| crystal | case | functional | C<sub>Q</sub>(¹⁷O) [MHz] | Voronoi atomic spin population ρ [electrons] |
|---|---|---|---|---|
| m-hafnium dioxide | Li-In pair (Li<sub>i</sub>–In<sub>Hf</sub>), charge +1, spin 1/2, about C1 symmetry, nucleus: O with 3 Hf at 2.04 to 2.12 Å, 2.78 Å from the atom with the most spin | r2SCAN on HSE06 geometries | 0.80 | 0.044 |